Compound & System & Theory & Remark & VBM relative to wurtzite, aligned at the anions [eV] & Conduction band edge position relative to the wurtzite conduction band edge, aligned at the anions [eV] \\
\hline
sphalerite-type GaN with Li and Ti occupying 12.5% and 25% of the cation sublattice, respectively & relaxed lattice parameters and positions (zero stress), one Ga30Ti12Li6N48 SQS, no configurational averaging & HSE06 on r2SCAN+rVV10 geometries & not checked against measurements & 0.54 & -0.21 \\